DFT results

According to HSE06, a Mo atom occupying a Ga lattice site in wurtzite gallium(III) nitride (P6_3mc, #186) (charge +1, spin 1, about C3v symmetry, nucleus: Ga with 4 N at 1.93 to 1.99 Å, 3.17 Å from the atom with the most spin, mean of 3 alike) (remark: the isotropic part lacks core polarization) has a ⁶⁹Ga isotropic hyperfine coupling of 49.1 MHz and an axial hyperfine coupling constant b of ⁶⁹Ga (with A∥ = a + 2b) of 2.62 MHz. At the r2SCAN on HSE06 geometries level, Ca on Ga's site next to interstitial Li in beta-Ga2O3 (C2/m) (charge +1, spin 1/2, on the Ga site with 6 O at a mean 2.00 Å, about C1 symmetry, nucleus: Ga with 4 O at 1.80 to 1.91 Å, 1.91 Å from the atom with the most spin) (remark: the isotropic part lacks core polarization; in a test radical the isotropic part was over 25% off the all-electron value) shows a ⁶⁹Ga isotropic hyperfine coupling of -72.6 MHz and an axial hyperfine coupling constant b of ⁶⁹Ga (with A∥ = a + 2b) of 1.52 MHz.